Computed values

Crystal & Symmetry & Case & Theory & Remark & Work function [eV] & experimental value \\
\hline
HfPtSi & Pnma & (110) surface, 10.0 Å film & r²SCAN & - & 4.10 & - \\
ordered Hf$_{0.5}$Zr$_{0.5}$N & No. 123 & (1 1 0) surface plane, d$_{slab}$ = 4.5 Å & GGA-PBEsol & - & 2.73 & - \\
Mn3 S2 Se1 & No. 71 & (0 1 0) surface plane, d$_{slab}$ = 4.9 Å & revPBE & - & 4.26 & - \\
Se2 W1 & - & $\mathrm{Bi_{W}}$ in a sheet, substitution level 1/12 & DFT-LDA & - & 5.12 & - \\
C1 Mo2 & No. 60 & (0 1 0) surface plane, d$_{slab}$ = 6.1 Å & GGA-PBE & - & 4.17 & C1 Mo2 (phase not stated): work function = 4.74 eV \\
Ga1 P1 & - & (110) surface slab, about 10 Å thick, with antimony in place of the outermost phosphorus & GGA-PBEsol & - & 4.07 & - \\
Ag1 Ir1 Te4 & No. 14 & (0 1 0) surface plane, d$_{slab}$ = 13.2 Å & GGA-PBEsol & - & 4.61 & - \\
rock salt ScP & No. 225 & (0 0 1) surface plane, d$_{slab}$ = 8.0 Å & DFT-LDA & - & 4.47 & - \\
hcp Re & - & (11-20) surface plane, d$_{slab}$ = 6.9 Å & r²SCAN & - & 4.69 & work function = 5.08 eV (single crystal, (11-20) face, clean surface, field emission) \\
C11b WSi$_{2}$ & - & (0 0 1) surface plane, d$_{slab}$ = 11.7 Å & DFT-LDA & - & 4.70 & WSi2 (I4/mmm): work function = 4.62 eV \\
C2 Ta1 V1 & No. 166 & (10-10) surface plane, d$_{slab}$ = 4.4 Å & GGA-PBEsol & - & 4.13 & - \\
RuPt4 & - & (001) film, about 14 Å thick ({110} on the underlying cubic axes), with Pd for the outermost Pt & GGA-PBEsol & - & 4.64 & - \\
hcp Ti & - & (0001) surface plane, d$_{slab}$ = 11.5 Å & GGA-PBE & - & 4.49 & work function = 4.45 eV (hcp, (0001) face) \\
ordered NiGe$_{0.5}$Si$_{0.5}$ & No. 31 & (0 1 0) surface plane, d$_{slab}$ = 16.0 Å & GGA-PBE & - & 4.64 & - \\
Ge2 Ta1 & - & (0001) surface slab, ~9 Å thick & BLYP & - & 3.99 & - \\
Cu2 S2 Tl1 & No. 139 & (1 0 1) surface plane, d$_{slab}$ = 3.6 Å & r²SCAN & - & 5.25 & - \\
Al4 Cu1 Pt1 & No. 97 & (1 0 0) surface plane, d$_{slab}$ = 9.1 Å & GGA-PBEsol & - & 4.20 & - \\
Bi1 La2 O2 & No. 139 & (1 0 1) surface plane, d$_{slab}$ = 11.6 Å & GGA-PBE & - & 1.72 & - \\
Si2 Ta1 & - & (0001) surface slab, about 9 Å thick, with aluminum in place of the outermost silicon & GGA-PBE & - & 4.27 & - \\
Al1 Ru2 Ta1 & No. 123 & (1 1 0) surface plane, d$_{slab}$ = 4.4 Å & r²SCAN & - & 4.67 & - \\
Ca3Ag3P2As & P-62m & (10-10) surface, 12.1 Å film & DFT-LDA & doubtful & 2.66 & - \\
MoPt2-type VNi$_{2}$ & - & (0 1 0) surface plane, d$_{slab}$ = 7.1 Å & r²SCAN & - & 4.51 & - \\
Mn1 Ni1 Te2 & No. 160 & 2D sheet, number of layers: 4 & rev-vdW-DF2 & doubtful & 4.50 & - \\
fcc Pt & - & (1 1 1) surface plane, d$_{slab}$ = 11.5 Å & GGA-PBE & - & 5.65 & work function = 5.7 eV (single crystal, (111) face, photoemission) \\
Ba1 Ga8 Sc1 & No. 12 & (0 1 0) surface plane, d$_{slab}$ = 4.6 Å & GGA-PBEsol & - & 3.85 & - \\
CaGa2C2 & P2/m & (110) surface, 7.7 Å film & r2SCAN+rVV10 & - & 3.84 & - \\
ZrNbC2 & R-3m & (11-20) surface, 8.0 Å film & optB88-vdW & - & 3.81 & - \\
ZrSeTe & P3m1 & sheet, 1 layer & PBE+D3(BJ) & doubtful & 4.87 & - \\
Ag2 Pd1 & - & (001) surface slab, ≈9-Å-thick layer, film plane {110} in the underlying cubic frame & RPBE & - & 3.82 & - \\
Ag2 Co1 Cu1 & No. 12 & (0 1 0) surface plane, d$_{slab}$ = 8.0 Å & PW91 & - & 4.05 & - \\
Ca2CuO2Cl2 & I4/mmm & (100) surface, 9.5 Å film & DFT-LDA & - & 4.75 & - \\
Ru1 Sc1 & - & (110) surface slab, about 9 Å thick, with zirconium in place of the outermost scandium & PBE+SOC & - & 4.17 & - \\